Calculated properties

With r2SCAN, we obtain for a sheet of HfSnMoS6 an electron affinity χ of 5.56 eV.
With HSE06@PBE, we obtain for the (10-10) face of Al5GaN6 [P31m, no. 157] (14.1 Å film) an electron affinity χ of 2.53 eV.
With HSE06@PBE, we obtain for the (010) face of monoclinic KO3Cl [P21/m, no. 11] (5.6 Å film) an electron affinity χ of 1.01 eV.
Calculations on a free-standing 2D crystal of 3R-GaSe (1 layer) with rVV10 yield an electron affinity χ of 4.30 eV. When GaSe (phase not stated) is measured, the electron affinity is 3.35 eV.
Calculations on the (10-10) face of wurtzite ZnS (16.2 Å film) with LDA yield an electron affinity χ of 3.86 eV. Experiment gives ZnS (zincblende, F-43m) an electron affinity of 3.9 eV.
Calculations on the (010) face of Ta2O5 [Cmmm, no. 65] (19.7 Å film) with r2SCAN yield an electron affinity χ of 4.59 eV. In experiments on Ta2O5 (phase not stated), the electron affinity is 3.3 eV.
With HSE06@PBE, we obtain for the (001) face of beta-TaNO [P21/c, no. 14] (5.1 Å film) an electron affinity χ of 4.36 eV.
With PW91, we obtain for the (001) face of wolframite-type ZnWO4 (7.5 Å film) an electron affinity χ of 4.68 eV.
With HSE06@PBE, we obtain for the (100) face of ordered In0.5Ga0.5N [Pmn21, no. 31] (8.5 Å film) an electron affinity χ of 4.58 eV.
With r2SCAN, we obtain for the (100) face of In2GaAsSb2 [Imm2, no. 44] (8.9 Å film) an electron affinity χ of 3.84 eV.
Calculations on the (100) face of Tl2ZnGeSe4 [I-42m, no. 121] (11.9 Å film) with PBEsol yield an electron affinity χ of 4.95 eV.
Calculations on the (11-20) face of SnGe2S3 [P3m1, no. 156] (5.8 Å film) with LAK yield an electron affinity χ of 3.79 eV.
With optB88-vdW, we obtain for a free-standing 2D crystal of 3R-WS2 [R3m, no. 160] (1 layer) an electron affinity χ of 4.01 eV.
With HSE06, we obtain for a free-standing 2D crystal of BiSbSTe2 [R3m, no. 160] (1 layer) (remark: doubtful) an electron affinity χ of 3.87 eV.
Calculations on the (100) face of θ-Al2O3 [C2/m, no. 12] (11.5 Å film) with r2SCAN+D4 yield an electron affinity χ of 2.06 eV. Experimentally, Al2O3 (phase not stated) has an electron affinity of 1.92 eV.
Calculations on a (010)-oriented film of BaSnS2 (about 12 Å thick, with Pb for the outermost Ba) with PBEsol yield an electron affinity χ of 3.27 eV.
Calculations on the (010) face of LaSbO4 [Pbcn, no. 60] (12.9 Å film) with r2SCAN yield an electron affinity χ of 2.00 eV.
Calculations on a free-standing 2D crystal of Nb2O5 [P21/m, no. 11] (1 layer) with PBE+D3(BJ) yield an electron affinity χ of 6.40 eV. Experiment gives Nb2O5 (phase not stated) an electron affinity of 4.33 eV.
Calculations on the (110) face of KNaSe [F-43m, no. 216] (7.7 Å film) with PBE+D3(BJ) yield an electron affinity χ of 1.69 eV.
With PBE0@PBE, we obtain for the (010) face of Cd2HgSTe2 [Imm2, no. 44] (8.9 Å film) an electron affinity χ of 3.74 eV.
Calculations on the (001) face of NaMgAs [P4/nmm, no. 129] (7.2 Å film) with PBEsol yield an electron affinity χ of 2.00 eV.
Calculations on the (11-20) face of In3GaN3As [P3m1, no. 156] (7.1 Å film) with revPBE+D3(BJ) yield an electron affinity χ of 4.34 eV.
With PBEsol, we obtain for the (001) face of ordered Sn0.5Ge0.5O2 [P21/c, no. 14] (4.9 Å film) an electron affinity χ of 6.30 eV.
Calculations on the (100) face of stishovite (SiO2) (18.9 Å film) with PBEsol yield an electron affinity χ of 3.96 eV. Measurements on SiO2 (phase not stated) find an electron affinity of 0.9 eV.